* Sc3SiO in Pm-3m: MACE-MPA-0 (machine-learned potential) maximum zone-centre vibrational frequency of the computational cell 439.5 1/cm
* CsK3H4O4 in P1: r2SCAN meta-GGA maximum zone-centre vibrational frequency of the computational cell 3650 1/cm, ΔE_mix vs. Cmc21 KHO and Cmc21 CsHO 22.35 meV atom⁻¹
* 2H-SiGe: PET-OMat-S (machine-learned potential) maximum zone-centre vibrational frequency of the computational cell 397.6 1/cm
* LuFBr2 in Immm: HSE06+D3(BJ) maximum zone-centre vibrational frequency of the computational cell 523.6 1/cm